{"formula": "transition state in the aqueous oxidation of the Si-Ge bond of Si(OSiH3)(GeH3)2-GeH3 (a cluster model of SiGe under its native oxide) by peracetic acid", "case": "3 further explicit waters, etchant at 1 mol/L, one-step oxidation; at this point: Si-O forms, Ge-O forms, Si-Ge breaks, O-O breaks and H transfer", "xc": "ωB97M-V/SMD//B3LYP-D4", "Wiberg bond index (WBI) for the Si-Ge bond to the departing group": 0.73, "q_IAO(central Si) [e]": 0.78, "leaving-germanium IAO charge [e]": 0.21, "Wiberg bond index of the forming Si–O bond": 0.47}
{"formula": "second saddle point on the path by which water, aided by H3PO4, cleaves the Si–Ge bond of the SiGe model compound Si(GeH3)(OH)2-GeH3 in aqueous solution", "case": "3 further explicit waters, etchant at 1 mol/L, associative path; at this point: Si-Ge breaks and H transfer", "xc": "ωB97M-V/SMD//B3LYP-D4", "Wiberg bond index (WBI) for the Si-Ge bond to the departing group": 0.36, "q_IAO(central Si) [e]": 1.42, "leaving-germanium IAO charge [e]": -0.27}
{"formula": "second transition state in the aqueous cleavage of the Si-Ge bond of Si(GeH3)(OH)2-GeH3 (a cluster model of SiGe) by F⁻ with NH4⁺", "case": "3 further explicit waters, etchant at 1 mol/L, its parts already together, associative path; at this point: Si-Ge breaks", "xc": "ωB97M-V/SMD//B3LYP-D4", "Wiberg bond index (WBI) for the Si-Ge bond to the departing group": 0.36, "q_IAO(central Si) [e]": 1.47, "leaving-germanium IAO charge [e]": -0.26}
{"formula": "first transition state in the aqueous oxidation of the Si-Ge bond of Si(GeH3)2(OH)-GeH3 (a cluster model of SiGe) by HO2⁻", "case": "3 further explicit waters, etchant at 1 mol/L, multistep oxidation; at this point: Si-O forms", "xc": "ωB97M-V/SMD//B3LYP-D4", "Wiberg bond index (WBI) for the Si-Ge bond to the departing group": 0.92, "q_IAO(central Si) [e]": 0.70, "leaving-germanium IAO charge [e]": 0.17, "Wiberg bond index of the forming Si–O bond": 0.16}
{"formula": "second transition state in the aqueous oxidation of the Si-Ge bond of SiH2(OH)-Ge(GeH3)3 (a cluster model of SiGe) by peracetic acid", "case": "3 further explicit waters, etchant at 1 mol/L, multistep oxidation; at this point: 2 H transfers", "xc": "ωB97M-V/SMD//B3LYP-D4", "Wiberg bond index (WBI) for the Si-Ge bond to the departing group": 0.88, "q_IAO(central Si) [e]": 0.94, "leaving-germanium IAO charge [e]": -0.20}
{"formula": "first transition state in the aqueous oxidation of the Si-Ge bond of SiH2(GeH3)-GeH3 (a cluster model of SiGe) by HO2⁻", "case": "3 further explicit waters, etchant at 1 mol/L, multistep oxidation; at this point: Si-O forms", "xc": "ωB97M-V/SMD//B3LYP-D4", "Wiberg bond index (WBI) for the Si-Ge bond to the departing group": 0.97, "q_IAO(central Si) [e]": 0.37, "leaving-germanium IAO charge [e]": 0.21, "Wiberg bond index of the forming Si–O bond": 0.16}
{"formula": "SiGe model cluster SiH(GeH3)F-GeH3 at the second intermediate of its silicon–germanium bond cleavage by HF in aqueous medium", "case": "3 further explicit waters, etchant at 1 mol/L, associative path; at this point: with the bond broken and a new group on the center", "xc": "ωB97M-V/SMD//B3LYP-D4", "Wiberg bond index (WBI) for the Si-Ge bond to the departing group": 0.03, "q_IAO(central Si) [e]": 1.35, "leaving-germanium IAO charge [e]": -0.29}
{"formula": "SiH3-GeH3 in water", "case": "starting structure, before any attack on the bond at the dash", "xc": "ωB97M-V/SMD//B3LYP-D4", "Wiberg bond index (WBI) for the Si-Ge bond to the departing group": 1.01, "q_IAO(central Si) [e]": 0.43, "leaving-germanium IAO charge [e]": 0.23, "HOMO energy [eV]": -10.049, "ε_LUMO (orbital may be diffuse) [eV]": 1.314}